Simulation summary

At the r²SCAN level, the (10-10) hexagonal Ga1 Pd2 Sr1 surface in P6_3/mmc (film thickness 11.3 Å) shows a mean nearest-neighbour (NN) spacing of 2.690 Å, a film thickness t from the outermost nuclear positions of 9.915 Å and a shortest interatomic distance of 2.519 Å.
According to r²SCAN, the (11-20) trigonal Ga2 Pd2 Y1 Zn1 surface in P-3m1 (film thickness 4.3 Å) has a mean nearest-neighbour (NN) spacing of 2.633 Å, a film thickness t from the outermost nuclear positions of 2.314 Å and a shortest interatomic distance of 2.558 Å.
At the r²SCAN level, the (001) orthorhombic Ge6 Mo1 Zr2 surface in C222 (film thickness 13.7 Å) shows a mean nearest-neighbour (NN) spacing of 2.683 Å, a film thickness t from the outermost nuclear positions of 11.55 Å and a shortest interatomic distance of 2.627 Å.
According to GGA-PBEsol, the (010) orthorhombic Co4 Ni1 Ru1 surface in Amm2 (film thickness 7.5 Å) has a mean nearest-neighbour (NN) spacing of 2.392 Å, a film thickness t from the outermost nuclear positions of 6.238 Å and a shortest interatomic distance of 2.358 Å.